Q: What does r2SCAN+rVV10 give for orthorhombic FeRb$_3$S$_3$ (Cmce)?
A: The maximum local spin magnetic moment μ$_{spin}$ within a sphere is 3.50 μB and the energy by which the best altermagnetic configuration is favored over the best non-altermagnetic one is -143 meV per magnetic atom.